Calculated properties

| compound | symmetry | case | theory | remark | result |
|---|---|---|---|---|---|
| gas-phase dissociative ionization e⁻ + LaPhCl2 → LaCl2⁺ + Ph + 2 e⁻ | - | - | B2GP-PLYP-D3(BJ)//ωB97X-D3(BJ) | not checked against measurements | thermochemical threshold at 0 K 9.38 eV |
| otherwise H-covered Si(111) | - | band of the Si-Cl stretch of Cl bonded to Si (one mode per cell) at the reacting site after the step SiHCl3(g) → SiHCl2* + Cl* (at two neighbouring top atoms (bare Si and bare Si)), 1.2 nm² cell | r2SCAN+rVV10 | not checked against measurements; the product may have lower forms | per-cell infrared absorption intensity for light polarized normal to the surface 7.6 km/mol |
| perovskite-type BaZrO₃ in which tin replaces 6 of the zirconium atoms in 8 formula units | - | one SQS supercell, lattice and ions fully relaxed | HSE06 on r2SCAN+rVV10 geometries | not checked against measurements | ΔE_f w.r.t. 0.25 BaZrO₃ + 0.75 BaSnO₃ (both perovskite) -48.3 meV per formula unit |
| BN | F-43m | Ni on B's site, charge -1, spin 1, about Cs symmetry, nucleus: B with 4 N at 1.49 to 1.59 Å, 2.56 Å from the atom with the most spin | PBEsol on HSE06 geometries | - | ¹¹B Fermi contact term A_iso 3.44 MHz; ¹¹B anisotropic hyperfine constant b (A∥ = a + 2b) 1.15 MHz; C_Q(¹¹B) -0.62 MHz; N↑ − N↓ in the atom's Voronoi cell 0.007 electrons |
| cubic AlRh | No. 221 | vacancy-assisted Ti migration, on the Al sublattice, in a pair with one Al vacancy | RPBE on r2SCAN geometries | the same calculation in r2SCAN missed its lab check | activation energy for diffusion with a frozen-in vacancy concentration 2.47 eV |
| reactant complex of the gas-phase abstraction Al(CH3CH(CH3)O)(CH3)2 + H → Al(CH3CH(CH3)O)(CH2)(CH3) + H2 | - | spin doublet | ωB97X-D3(BJ) | - | entropy relative to the separated reactants at 298 K and 1 bar -94.2 J/(mol K); d(Al–H) of the additional bond between the reactants 1.60 Å; Mayer bond order of the additional Al–H bond between the two reactants 0.95; Hirshfeld charge of the first reactant fragment 0.18 e; α minus β electron population on the first reactant's atoms 0.97 |
| reaction SiH3CH3* → CH3* + SiH3* on Ru/Si-terminated CsCl-type RuSi(110) precovered with 6.2 CO per nm² | - | 0.97 nm² of surface per periodic cell | r2SCAN+rVV10//rev-vdW-DF2 | not checked against measurements; it may split as it lands; the surface itself rearranges | energy of reaction with all species adsorbed separately 0.13 eV |
| the reaction Ir(Cp)* → Ir(cyclo[CCHCHCHCH])* + H* on Ir(100) | - | - | harmonic transition-state theory on optB88-vdW//rev-vdW-DF2 | the same calculation in rev-vdW-DF2 missed its lab check on barriers | log10 of the rate constant of the forward reaction in s⁻¹ at 200 °C -1.6; log10 of the rate constant of the forward reaction in s⁻¹ at 300 °C 0.8; log10 of the rate constant of the forward reaction in s⁻¹ at 400 °C 2.5 |
| hydroxylated (101) face of α-cristobalite SiO₂ with 4.9 OH nm⁻² present as single silanols | - | band of the O-H stretch of hydrogen-bonded OH bonded to Hf and Si (one mode per cell) at the reacting site before the step O-HfCl3* + iPrOH → O-HfCl2(OiPr)* + HCl (earlier: HfCl4 binds at O-H and loses Cl as HCl), cell covering 1.6 square nanometres | rev-vdW-DF2 | not checked against measurements | per-cell infrared absorption intensity for light polarized normal to the surface 1.0 km/mol |
| interstitially incorporated V in amorphous W₆₄B₂₀N₁₆ | - | relaxed from the largest voids, site-averaged | DFT-r2SCAN | a learned potential made the glass | Bader charge of V at its equilibrium site 1.14 e; volume of the Bader basin of V at its resting site 8.7 Å³; magnetic moment of V at rest 0 μ_B; separation of the vanadium atom from its closest neighbor in the relaxed state 2.01 Å |
| interstitially incorporated Au in amorphous Ni₅₅W₄₅ | - | relaxed from the largest voids, site-averaged | DFT-r2SCAN | a learned potential made the glass | Bader charge of Au at the transition state of the easiest hop -0.80 e; V_Bader(Au) at the lowest-barrier saddle point 17.9 Å³; magnetic moment on Au at the transition state for the lowest-energy-barrier hop 0 μ_B; distance from Au to its nearest atom at the easiest hop's saddle 2.41 Å |
| bare hexagonal La2O3(0001) | - | ordered monolayer of the sulfonic acid C8H18O3S (R-SO3H → RSO3* + H*, R = octyl, H* on a surface anion), 4.99 molecules per nm², 2 per cell | rev-vdW-DF2 | this kind of calculation missed its lab check; such tilts were far too large; includes a rearrangement of the surface | mean θ_tilt (tail axis to surface normal) 11.5 degrees |
| outward diffusion of H at the Si-terminated ZrSi2(021) surface | - | axes c < a < b, the most weakly bound atom of an adsorbed layer of 9.8 H atoms/nm² (6 per cell), with the others left on the surface, from its most stable site up to 2.58 Å deep to that on the surface, no tunneling | RPBE + harmonic transition-state theory on rescaled rev-vdW-DF2 geometries and vibrations | not checked against measurements | log10 of the rate coefficient in 1/s at 200 °C 11.1; log10 of the rate coefficient in 1/s at 300 °C 11.5; log10 of the rate coefficient in 1/s at 400 °C 11.7 |
| ferroelectric orthorhombic HfO₂ | - | H interstitial next to Ta on the Hf site, lowest formation energy configuration for each q | DFT-HSE06 | the pair may not be bound; not checked against measurements | relaxation volume ΔV_rel of the +2 charge state, Fermi energy at the valence band edge -1.2 Å³; V_rel (q = +2, E_F = CBM) 1.6 Å³; biaxial strain coefficient of the formation energy ((001) plane, tensile strain positive) in charge state +2, Fermi energy at the valence-band maximum 20 meV/%; rate of change of formation energy with axial tensile strain, stress applied along [100] only, charge +2, electron chemical potential at the valence band maximum -45 meV/% |
| perovskite-phase BaTiO₃ with La occupying 1 of the Ba sites and N occupying 1 of the O sites in 8 formula units | - | most favorable arrangement found, cell and ions relaxed, space group Cm (No. 8), referred to pseudo-cubic axes a ≤ b ≤ c | r2SCAN+rVV10 | this method missed its lab check; the cell is polar, so this may be a frozen ferroelectric's response | soft-mode frequency (E ∥ a) 78 1/cm; b-axis soft-mode frequency 78 1/cm; soft-mode wavenumber along c 80 1/cm; soft-mode fraction of the ionic dielectric constant along a 0.16; relative contribution of the soft mode to the lattice dielectric constant along b 0.16; Δε_soft/ε_ion along c 0.11 |
| tetragonal O₂Ru | No. 136 | interstitial Cl (Clᵢ) diffusion, kick-out ground state Cl_O, highest-energy saddle point along [001], nearest neighbours of Cl: 5 O, 3 Ru, O host atoms displaced from lattice positions | DFT-r2SCAN | run without spin, though r2SCAN would give the crystal moments | shortest chlorine-oxygen distance 2.02 Å; shortest chlorine-ruthenium distance 2.27 Å; Cl offset from the closest perfect-lattice O position (a vacancy) 1.24 Å; jump length λ of the chlorine atom 0.91 Å |
| amorphous phase of In-Ga-Zn-O with 2:1:2 cation stoichiometry | - | defect-free quenched configuration #6 | r2SCAN ΔSCF | such values missed their lab check; a learned potential made the glass | change in the site-averaged binding-energy spacing ΔE_B(O 1s − In 3d) on going from crystalline In₂O₃ to the sample 0.08 eV; avg. O 1s − Ga 2p BE separation shift (sample minus β-Ga₂O₃ crystal) -0.33 eV; change in the site-averaged binding-energy spacing ΔE_B(O 1s − Zn 2p) on going from crystalline ZnO to the sample -0.32 eV |
| AlH(CH3)2 adsorbed on Al/Ni-terminated NiAl(110) precovered with 2.4 acac per nm² | - | 1.64 nm² cell, acac: acetylacetonate | r2SCAN+rVV10//rev-vdW-DF2 | the same calculation in rev-vdW-DF2 missed its lab check on clean surfaces; an adsorbed state may be short-lived; the clean surface's cell may differ in width | adsorption energy difference from the bare surface (positive if weaker) 0.20 eV |
| gaseous InCl2(OCH2CF3) | - | name: dichloro(2,2,2-trifluoroethoxo)indium | binary-encounter-Bethe (BEB) theory on Hartree-Fock orbitals with an ωB97M-V threshold | not checked against measurements | Maxwellian electron-impact ionization rate coefficient at T_e = 2 eV 1.6e-16 m³/s; Maxwellian electron-impact ionization rate coefficient at T_e = 3 eV 1.8e-15 m³/s; Maxwellian electron-impact ionization rate coefficient at T_e = 5 eV 1.4e-14 m³/s |
| HfSiO4 | I41/amd | Br on O's site | DFT-r2SCAN | - | unpaired-spin count for q = +1 0.0; unpaired-spin count for q = 0 1; unpaired-spin count for q = -1 0.0 |
| amorphous phase of In-Ga-Zn-O with 4:1:1 cation stoichiometry | - | O atom (neighbours Ga at 1.83 Å (which has 4 O), Ga at 2.07 Å (5 O), In at 2.26 Å (6 O), In at 2.45 Å (6 O)), defect-free quenched configuration #6, spectral broadening 1 eV, measured ZnO peak used as the energy calibration standard | LAK with a full core hole on r2SCAN geometries | such values missed their lab check; a learned potential made the glass | O K-edge XANES onset energy at σ = 0.25 Mb 532.18 eV; O K-edge XAS intensity-weighted average energy (IWAE, 528–548 eV) 538.35 eV; O K-edge XAS peak position (1st of 4 peaks) 533.9 eV; O K-edge NEXAFS peak energy (2nd peak out of 4) 535.2 eV; O K-edge absorption peak energy (3rd of 4 peaks) 537.9 eV; O K-edge XAS peak position (4th of 4 peaks) 541.5 eV |
| AlN(10-10) with full NH₂ coverage of the surface Al sites and full H coverage of the surface N sites (one per site) | - | reaction N-AlMe(OiPr)* + N2H4 → N-Al(OiPr)(NHNH2)* + CH4 (co-reactant's ligand exchange; following N-H* + AlMe2(OiPr) → N-AlMe(OiPr)* + CH4; the grafted Al is bonded to one N and one NH2 of the surface), cell cross-section 0.93 nm² parallel to the surface | ωB97M-V//r2SCAN+rVV10 | not checked against measurements | ΔE_ads before reaction (negative if bound) -0.56 eV; reaction energy after desorption of the gaseous product, relative to the separated reactants -0.42 eV; reaction energy at the most stable site found, from separated reactants to separated products -1.09 eV; pre-desorption reaction energy, from separated reactants to adsorbed products -0.68 eV; desorption energy of the gas-phase product 0.26 eV |
| hydroxylated anatase TiO₂(001) surface (4.7 terminal OH/nm²) | - | surface Ti atom (bonded to 5 O, and to N of the adsorbate; 1.5 Å below the adsorbate-free surface's top heavy atom) beside intact adsorbed pyridine, coverage = 0.78/nm2 | r2SCAN ΔSCF on r2SCAN+rVV10 geometries | the real surface's full reconstruction is left out; its calibration, in a metal, may not carry over; less sure for a transition metal in a compound | Ti 2p3/2 BE (vs. E_vac of the adsorbate-free surface, one-point calibration to experiment) 463.42 eV |
| water attack on the Si-P bond of the SiF₃-PH₂ cluster (a model of phosphorus-doped silicon) in aqueous media, with cleavage of that bond | - | +3 explicit H2O, pure H2O, associative | DLPNO-CCSD(T)/CBS//B3LYP-D4 plus ωB97M-V/SMD solvation | this method missed its lab check | ΔG of the first intermediate (adduct) vs. separated reactants at 25 °C 20.8 kJ mol⁻¹; ΔG(separated reactants → adduct Int2) at 25 °C 24.9 kJ mol⁻¹; relative free energy of TS3 (2 H transfers, 25 °C, isolated reactants = 0) 57.4 kJ mol⁻¹; G_rel of the 3rd intermediate (adduct, T = 25 °C, zero at isolated reactants) 10.3 kJ mol⁻¹; ΔG of adduct intermediate IM4 with respect to the separate reactants at 25 °C -18.8 kJ mol⁻¹; Gibbs energy of the fifth transition state relative to the separated reactants, Si-P breaks and H transfer, 25 °C -10.3 kJ mol⁻¹ |
| gaseous methylhydrazine (MeNHNH2) | - | N atom (bonded to 2 H and N), one molecule in free space | CCSD(T) with a fixed core hole on r2SCAN+rVV10 geometries | - | nitrogen 1s core-electron binding energy shift (ΔCEBE) from N bonded to 3 H in gaseous NH₃ 0.24 eV |
| reaction of CoCl₂ with HCOOH to form Co(HCOO)Cl and HCl in the gas phase | - | - | ωB97X-D3(BJ) | - | length of the newly formed Co–O bond in the first product 2.03 Å; Mayer bond order of the first product's new cobalt–oxygen bond 1.00; partial atomic charge (Hirshfeld) on Co in product 1 0.55 e; H–Cl internuclear separation for the new bond in the second-listed product 1.28 Å; Mayer bond order of the new H-Cl bond in the second product 0.99 |
| amorphous phase of In-Ga-Zn-O with 2:3:1 cation stoichiometry | - | O atom (bonded to 1 In, 1 Ga and 1 Zn; 3.58 Å from the defect) at an O vacancy holding two H (charge +2; as one H on metal and a hydroxyl; the missing O was bonded to 1 In and 2 Ga; nearest metals Ga at 1.8 Å, In at 2.2 Å, Ga at 2.5 Å, Ga at 3.4 Å and Ga at 3.8 Å) | DFT-r2SCAN | such values missed their lab check; a learned potential made the glass | nuclear quadrupole coupling constant C_Q of ¹⁷O 5.94 MHz; EFG tensor asymmetry 0.32 |
| In-Zn-O in the amorphous phase (In:Zn at. ratio 2:1) | - | Zn atom (neighbours O at 1.95, 1.97, 2.01 and 2.14 Å; nearest metal In at 3.12 Å), defect-free quenched configuration #7 | HSE06 ΔSCF on r2SCAN geometries | not checked against measurements; a learned potential made the glass | ΔE_B(Zn 2p) with respect to the pristine-film Zn average 0.12 eV |
| the reaction Ru(Me-amd)2(CO)2* + H* → Ru(Me-amd)(CO)2* + HMe-amd* on Ru(0001) | - | HMe-amd: N,N'-dimethylacetamidine, Me-amd: N,N'-dimethylacetamidinate | RPBE//rev-vdW-DF2 | this method puts whole depositions too far uphill; a ligand is bound by another atom than usual | energy of reaction with all species adsorbed separately -0.35 eV |
| gaseous InMe(OSiMe3) | - | name: methyl(trimethylsiloxo)indium | CCSD(T)//ωB97X-D3(BJ) | not checked against measurements | first vertical ionization energy 7.50 eV; adiabatic ionisation potential (AIP) 6.45 eV; electron affinity at the fixed neutral geometry 1.57 eV; adiabatic electron affinity E_ea 2.02 eV; vertical electron detachment energy of the anion 2.35 eV |
| amorphous Ga-Zn oxide (Ga:Zn = 5:1) | - | Ga atom (with a share of the trapped electrons; neighbours O at 1.89, 1.89 and 1.91 Å; nearest metal Ga at 2.41 Å; 1.41 Å from the defect) at an O vacancy (charge 0; the missing O was bonded to 3 Ga and 1 Zn; nearest metals Ga at 1.4 Å, Ga at 1.8 Å, Zn at 2.6 Å, Ga at 2.8 Å and Ga at 3.5 Å) | HSE06 on r2SCAN geometries | such values missed their lab check; a learned potential made the glass; includes a lasting rearrangement of the glass | ⁷¹Ga NMR quadrupolar coupling parameter C_Q 24.5 MHz; EFG tensor asymmetry 0.28 |
| Li-doped ZnTe (F-43m, 5.6×10²⁰ cm⁻³, 3.12% of Zn sites substituted) | - | ordered neutral dopants, r2SCAN+rVV10 lattice parameters of the pristine host, spin-orbit coupling neglected | TASK on r2SCAN geometries | the same calculation in HSE06 missed its lab check | optical band gap widening 0.289 eV; hole effective mass from the plasma frequency 0.535 m_0; bare free-carrier plasmon energy 1.20 eV |